Calculated properties

the gas-phase reaction ScBr3 → ScBr2 + Br by a collision-limit estimate on PBE0-D3(BJ) with Lindemann falloff (remark: not checked against measurements) => decadic logarithm of the maximum rate coefficient in s⁻¹ at 300 °C in 100 Pa of N₂ -24.5
gas-phase reaction Al(CH3CH(CH2)CH3)2(CH2CHCH2) → Al(CH3CH(CH2)CH3)(CH2CHCH2)(CH3CHCH2) + CH3 by a collision-limit estimate on CCSD(T)//PBE0-D3(BJ) with Lindemann falloff (remark: not checked against measurements) => decadic logarithm of the maximum rate coefficient in s⁻¹ at 300 °C in 100 Pa of N₂ -9.6
the gas-phase reaction WOBr → WO + Br by a collision-limit estimate on CCSD(T)//PBE0-D3(BJ) with Lindemann falloff (remark: not checked against measurements; spin-orbit coupling is treated only roughly; a ground state's spin is unsure) => decadic logarithm of the maximum rate coefficient in s⁻¹ at 300 °C in 100 Pa of N₂ -23.4
gas-phase reaction NiF2 → NiF + F by a collision-limit estimate on CCSD(T)//PBE0-D3(BJ) with Lindemann falloff (remark: not checked against measurements; the program warned about an electronic state; a large T1 diagnostic) => decadic logarithm of the maximum rate coefficient in s⁻¹ at 300 °C in 100 Pa of N₂ -34.2
gas-phase reaction Ru(dmpd)2 → Ru(CH3C(CH2)CHC(CH2)CH2)(dmpd) + H, dmpd: 2,4-dimethylpentadienyl by a collision-limit estimate on PBE0-D3(BJ) with Lindemann falloff (remark: not checked against measurements) => decadic logarithm of the maximum rate coefficient in s⁻¹ at 300 °C in 100 Pa of N₂ -17.0
gas-phase reaction Al(N(CH3)2)2(MeCp) → Al(N(CH3)2)(CH3N)(MeCp) + CH3 by a collision-limit estimate on ωB97M-V//PBE0-D3(BJ) with Lindemann falloff (remark: not checked against measurements) => decadic logarithm of the maximum rate coefficient in s⁻¹ at 300 °C in 100 Pa of N₂ -12.0
the gas-phase reaction PtO2 → PtO + O by a collision-limit estimate on r2SCAN-D4//PBE0-D3(BJ) with Lindemann falloff (remark: not checked against measurements) => decadic logarithm of the maximum rate coefficient in s⁻¹ at 300 °C in 100 Pa of N₂ -32.5
the gas-phase reaction Al(N(CH3)2)2(EtCp) → Al(cyclo[C(CHCH3)CHCHCHCH])(N(CH3)2) + HN(CH3)2 by transition-state theory on ωB97M-V//PBE0-D3(BJ) with Lindemann falloff (remark: this method missed its lab check on main-group rates; the saddle lies below the separated products) => decadic logarithm of the maximum rate coefficient in s⁻¹ at 300 °C in 100 Pa of N₂ -2.2